Relaxed structures from a DFT study of the reaction SiH3Cl* → SiH3* + Cl* on Si-terminated NbSi2(10-12) precovered with 5.2 I per nm²

They can include metastable forms and reference structures, such as a clean host or a free molecule. Learned potentials proposed many of the starting structures, and made any amorphous part.

A slab (I8Nb27Si60), relaxed in rev-vdW-DF2 with the first 45 atoms held:
95
Lattice="14.3393 0 0 -4.658 10.7008 0 0 0 25" pbc="T T F"
Si 10.837 1.617 6
Si 6.56 2.243 6.037
Si -0.275 5.184 6
Si 9.787 5.81 6.037
Si 2.952 8.751 6
Si -1.325 9.377 6.037
Si 13.782 0.504 6.487
Si 2.67 4.071 6.487
Si 5.897 7.638 6.487
Nb 8.364 0.541 6.881
Si 4.105 1.081 6.863
Nb 11.592 4.108 6.881
Si 7.332 4.648 6.863
Nb 0.479 7.674 6.881
Si 10.559 8.215 6.863
Nb 0.284 2.986 7.313
Nb 3.511 6.553 7.313
Nb 6.738 10.12 7.313
Nb 1.702 0.082 7.744
Nb 4.929 3.648 7.744
Nb 8.156 7.215 7.744
Si 9.119 3.031 7.763
Si -1.993 6.598 7.763
Si 1.234 10.165 7.763
Si 12.238 1.901 8.138
Si 1.126 5.468 8.138
Si 4.353 9.035 8.138
Si 6.803 2.023 8.588
Si 2.526 2.649 8.626
Si 10.03 5.59 8.588
Si 5.753 6.216 8.626
Si -1.082 9.157 8.588
Si 8.981 9.783 8.626
Si 9.748 0.911 9.076
Si -1.364 4.478 9.076
Si 1.863 8.045 9.076
Nb 4.331 0.947 9.47
Si 0.071 1.487 9.451
Nb 7.558 4.514 9.47
Si 3.298 5.054 9.451
Nb 10.785 8.081 9.47
Si 6.525 8.621 9.451
Nb 10.589 3.393 9.901
Nb -0.523 6.96 9.901
Nb 2.704 10.526 9.901
Nb 12.009 0.5 10.289
Si 5.093 3.436 10.329
Nb 0.901 4.072 10.292
Si 8.313 7.002 10.312
Nb 4.126 7.632 10.286
Si -2.802 10.554 10.319
Si 8.226 2.297 10.708
Si 11.452 5.862 10.705
Si 0.334 9.43 10.705
Si 2.684 2.41 11.239
Si 12.845 3.056 11.155
Si 1.718 6.64 11.155
Si 9.168 9.57 11.226
Si 4.955 10.195 11.152
Si 5.922 5.985 11.261
Si -2.167 8.478 11.726
Si 5.724 1.309 11.756
Si 8.95 4.88 11.764
Nb 0.292 1.36 12.029
Nb 3.497 4.962 11.998
Nb 6.748 8.52 12.002
Si 10.48 1.857 12.174
Si -0.67 5.443 12.202
Si 2.58 8.989 12.179
Nb 3.322 0.205 12.431
Nb 6.579 3.769 12.447
Nb 9.808 7.348 12.381
Nb 8.007 0.809 12.84
Nb 11.231 4.384 12.844
Nb 0.099 7.958 12.842
Si 12.303 0.367 12.915
Si 1.16 3.965 12.91
Si 4.396 7.503 12.912
Si 4.21 2.76 13.102
Si 7.46 6.338 13.138
Si -3.788 9.752 13.217
Si 8.915 3.106 13.521
Si -2.269 6.739 13.531
Si 1.017 10.249 13.517
Si -1.057 2.96 13.739
Si 2.107 6.481 13.742
Si 5.433 10.104 13.747
I 3.157 1.524 15.1
I 6.386 5.048 15.121
I 6.958 0.41 15.563
I 10.179 3.975 15.568
I -1.042 7.712 15.559
I 5.959 9.465 16.144
I -0.623 2.322 16.163
I 2.531 5.851 16.169
